gas-phase oxidative addition of CH4 to Mo(C6H6)(CO)2 to form MoH(C6H6)(CH3)(CO)2; ωB97X-D3(BJ); Hirshfeld charge on the Mo in the first reactant 0.32 e; C-H distance (reacting bond in the second reactant) 1.10 Å; C-H Mayer bond order (reacting bond in the second reactant) 1.00; Hirshfeld charge on the C in the second reactant -0.17 e